First-principles data

HSE06 hybrid DFT predicts that NaAcSbH in P-6m2 (+2% uniaxial strain along [0001]) has a calculated energy gap of 1.45 eV.